When a neutral Zr vacancy defect (15-fold site) in Zr3AlS (Cmcm) (30-atom supercell, referenced to the pure elements) is calculated with r2SCAN+SOC (remark: doubtful: it includes the strain energy of another functional's geometry), the energy of formation is 2.85 eV.
When a neutral Sb vacancy defect (site 1 of 3) in In2Al2PSb3 (Pm) (32-atom supercell, referenced to the pure elements) is calculated with MS1 (remark: doubtful: it includes the strain energy of another functional's geometry), the energy of formation is 1.38 eV.
When neutral Cu on the Sn site (site 1 of 2) in CuGaSn3O8 (Cm) (26-atom supercell, referenced to the pure elements) is calculated with HSE06 hybrid DFT (remark: doubtful: it includes the strain energy of another functional's geometry), the energy of formation is 4.43 eV.
We ran DFT-LDA on neutral Al on the Sb site in GaAl2As2Sb (Imm2) (30-atom supercell, referenced to the pure elements) (remark: doubtful: it includes the strain energy of another functional's geometry) and found that its energy of formation is 2.35 eV.
When a neutral Al vacancy defect in Zn3Al (I4/mmm) (32-atom supercell, Zn-rich conditions) is calculated with BEEF-vdW (remark: doubtful: it includes the strain energy of another functional's geometry), the energy of formation is 0.31 eV.
We ran PET-OMat-S (machine-learned potential) on neutral In on the Sc site (site 2 of 3) in Y2Sc3InN6 (Pm) (24-atom supercell, referenced to the pure elements) and found that its energy of formation is 4.39 eV.
When a neutral Ge vacancy defect (site 2 of 2) in HfTiGe2O8 (P2) (24-atom supercell, referenced to the pure elements) is calculated with r2SCAN meta-GGA, the energy of formation is 11.01 eV.
When a neutral Pt vacancy defect (site 4 of 4) in Ti2Pt9In (P4/mmm) (24-atom supercell, referenced to the pure elements) is calculated with HSE06 hybrid DFT (remark: doubtful: it includes the strain energy of another functional's geometry), the energy of formation is 1.82 eV.
When a neutral Ca vacancy in Ca2Ni3AgSb4 (P-4m2) (30-atom cell, from the pure elements) is calculated with GGA-PBEsol, the energy of formation is 3.18 eV.
We ran vdW-DF2 on a neutral Sn vacancy defect (4-fold site) in Sn2Ge3SiN8 (R3m) (28-atom supercell, referenced to the pure elements) (remark: doubtful: it includes the strain energy of another functional's geometry) and found that its energy of formation is 5.30 eV.
When a neutral Pt vacancy defect (next to 4 Se and 2 Te) in Pt2Se3Te (P1) (36-atom supercell, referenced to the pure elements) is calculated with HSE06+D3(BJ) (remark: doubtful: it includes the strain energy of another functional's geometry), the energy of formation is 3.10 eV.
We ran r2SCAN meta-GGA on a neutral H interstitial in Ca4NBiSe (Cmcm) (28-atom cell, from the pure elements) and found that its energy of formation is 0.87 eV.